HfO2 (monoclinic, (001) orientation) on SiO2 (amorphous), added Hf atom (bonded to 5 O at 1.91 to 2.16 Å; 1.4 Å into the amorphous SiO2 from the interface) at interstitial Hf (charge +4; 1.4 Å into the amorphous SiO2 from the interface) in a stack; r2SCAN ΔSCF on HSE06 geometries (remark: atoms' shifts narrowly missed their lab check; one small model of the interface; includes a wider rearrangement of the stack; atoms move off their sites; the frozen core made Hf's shifts 21% too large in test molecules; includes this model's interface dipole); Hf 4f XPS chemical shift from the mean line inside the monoclinic HfO2 layer of the defect-free stack: 1.83 eV
monoclinic hafnium(IV) oxide, v_O–H_i complex, charge +1, on the O site with 3 Hf at 2.04 to 2.14 Å, atom: Hf with 6 O at 2.03 to 2.18 Å and 1 H at 2.17 Å, 2.1 Å from the defect; PBEsol ΔSCF on r2SCAN geometries (remark: such values missed their lab check, which had only other elements; the H fills the vacancy; the frozen core may make Hf's shifts 10 to 20% too large); ΔBE(Hf 4f) vs. defect-free bulk: 0.39 eV
amorphous HfO2 on amorphous Al2O3, Hf atom (bonded to 1 H at 1.98 Å and 6 O at 2.03 to 2.30 Å; bonded to the added H; 5.7 Å into the amorphous HfO2 from the interface) at interstitial H (charge -1; 4.2 Å into the amorphous HfO2 from the interface) in a stack; r2SCAN ΔSCF on HSE06 geometries (remark: atoms' shifts narrowly missed their lab check; one small model of the interface; includes a wider rearrangement of the stack; the frozen core made Hf's shifts 21% too large in test molecules); Hf 4f chemical shift from the average binding energy in the bulk-like region of the amorphous HfO2 in the absence of the defect: -0.53 eV
ordered Hf0.5Zr0.5O2 [No. 7], Ga_Hf–v_O complex, polar orthorhombic phase, Hf and Zr in alternate (001) planes, charge -1, on the O site with 2 Hf at 2.04 to 2.14 Å and 1 Zr at 2.17 Å, atom: Hf with 6 O at 2.01 to 2.24 Å, 2.2 Å from the defect; PBEsol ΔSCF on r2SCAN geometries (remark: such values missed their lab check, which had only other elements; the frozen core may make Hf's shifts 10 to 20% too large); ΔBE(Hf 4f) vs. defect-free bulk: -0.16 eV
amorphous HfO2 between TiN(001) electrodes with 5.2 more O per nm², Hf atom (bonded to 5 O at 1.88 to 2.15 Å; bonded to the added O; 3.4 Å into the amorphous HfO2 from the electrode's outer plane) at interstitial O (4.3 Å into the amorphous HfO2 from the electrode's outer plane) in a stack; LAK ΔSCF on r2SCAN geometries (remark: atoms' shifts narrowly missed their lab check; one small model of the interface; the stack has a lower, rebuilt form; includes a wider rearrangement of the stack; atoms move off their sites; the frozen core made Hf's shifts 21% too large in test molecules); Hf 4f core-level shift relative to the same atom in the defect-free structure: -0.68 eV
orthorhombic Hf0.5Zr0.5O2(100) on amorphous SiO2, Hf atom (bonded to 7 O at 2.04 to 2.23 Å; 6.2 Å from the defect's centre; 4.0 Å into the orthorhombic Hf0.5Zr0.5O2 from the interface) at interstitial H (charge +1; 2.2 Å into the orthorhombic Hf0.5Zr0.5O2 from the interface) in a stack; HSE06 ΔSCF (remark: atoms' shifts narrowly missed their lab check; one small model of the interface; the alloy is an ordered stand-in; the frozen core made Hf's shifts 21% too large in test molecules); Hf 4f core-level shift relative to the same atom in the defect-free structure: 0.13 eV